First-principles data

We ran rev-vdW-DF2 on outward N diffusion at the Mo/Si-terminated (110) facet of tetragonal MoSi$_{2}$ (least strongly bound atom of the N adlayer (5.6 nm⁻², 3 per cell), from its lowest-energy site within 2.15 Å below the surface to its lowest-energy adsorption site, other adatoms remaining on the surface) (remark: not checked against measurements; metastable, as a structure with another adatom moved lies lower; the saddle leads to a state with another adatom moved; not the effective barrier, as the route passes a lower minimum that would trap the atom) and found that its energy of the saddle point relative to the starting site (without zero-point energy) is 0.05 eV.
When outward diffusion of F at the Cu(111) surface (the most weakly bound atom of an adsorbed layer of 5.9 F atoms/nm² (3 per cell), with the others left on the surface, from its most stable site 2.15 to 4.3 Å deep to that up to 2.15 Å deep) is calculated with RPBE on rescaled rev-vdW-DF2 geometries (remark: not checked against measurements; a host atom moved far off its site; metastable, as a structure with a displaced host atom lies lower; a lower minimum on the inner side makes the barrier from there higher; the saddle leads to a state with a displaced host atom; not the effective barrier, as the route passes a lower minimum that would trap the atom), the energy of the saddle point relative to the starting site (without zero-point energy) is 0.00 eV.
We ran BEEF-vdW on rescaled rev-vdW-DF2 geometries on O out-diffusion at the Pd(111) surface (1.7 O/nm², most stable site at 2.15–4.3 Å depth → most stable site at depth ≤ 2.15 Å) (remark: not checked against measurements; not the effective barrier, as the route passes a lower minimum that would trap the atom) and found that its energy of the saddle point relative to the starting site (without zero-point energy) is 0.86 eV.
When migration of atomic boron into the Ru(10$\bar{1}$5) stepped surface (B areal density 1.0 nm⁻², from the energetically preferred site in the top 2.15 Å to that 2.15–4.3 Å below the surface) is calculated with r²SCAN+rVV10 on rescaled rev-vdW-DF2 geometries (remark: not checked against measurements; not the effective barrier, as the route passes a lower minimum that would trap the atom), the energy of the saddle point relative to the starting site (without zero-point energy) is 2.48 eV.